Simulation summary

| crystal | symmetry | theory | energy of mixing ΔE_mix (reference states: ReSTe and ReSSe, both in space group F-43m) [meV per atom] |
|---|---|---|---|
| Re2S2SeTe | Imm2 | DFT-HSE06 | 13.25 |
| Re4S4TeSe3 | R3m | DFT-HSE06 | 9.217 |